compound & symmetry & case & method & density of states within about 0.4 eV of the Fermi level [states/eV per atom] \\
\hline
V2WMoSi8 & P2/m & Sn substituting for Si (next to 1 Mo, 5 Si, 2 V and 2 W), 1 in 16 & PBEsol & 0.337 \\